First-principles data

crystal, space group, case, functional, remark, result, expt.
Au2 In1 Lu1, "Fm-3m, cubic", -, WC, -, electronic density of states near the Fermi level (within about 0.4 eV) 0.372 states/eV per atom, -
ZrHfO4, I-4m2, "neutral Hf vacancy, 30-atom cell, from the pure elements", PBEsol, -, defect formation enthalpy ΔHf 18.32 eV, -
Se6 Ti1 Zr2, -, 2D form, HSE06, -, calculated VBM–CBM gap 0.86 eV, -
Al5 Mg1, -, "(010)-cut slab, approximately 7 Å thick, {110} in cubic notation", PBEsol, -, electronic density of states near the Fermi level (within about 0.2 eV) 0.481 states/eV per atom, -
(010) Ni1 Si1 surface, "Pmmn, orthorhombic", 9.8 Å slab, vdW-DF2, -, work function φ 4.86 eV, Ni1 Si1 (Pnma): work function 4.82 eV
(001) B1 Cs1 Se3 surface, "P21/c, monoclinic", 11.8 Å slab, PBE0@PBE, -, calculated VBM–CBM gap 3.31 eV, -
(10-10) hexagonal FeGe surface, "P6/mmm, hexagonal", 10.0 Å slab, SevenNet-0 (machine-learned potential), -, specific surface energy 1.36 J/m2, -
1T-PtSSe, -, "2D form, 1L", LDA, doubtful, E_vac − E_CBM 5.08 eV, -